Formula  Symmetry  Case  Method  Remark  ħω_p of the lowest plasmon (most conductive polarisation or polarisation average) [eV]
Th₂ZnGa₃  Fmmm, orthorhombic  wavelength: 633, thickness: 10  r2SCAN, for the best-conducting or the mean polarisation  above a zero of ε1 at 0.66 eV that is too damped to count  14.09